Calculated properties

PET-OMat-S (machine-learned potential) run on ZrTiSiGe (Pmm2) finished: lowest optical phonon at the zone centre (negative if imaginary) = -58.07 cm⁻¹